Computed values

| compound | symmetry | functional | net magnetic moment [μB/atom] |
|---|---|---|---|
| CsLiRhF6 | P312, no. 149 | r2SCAN | 0.11 |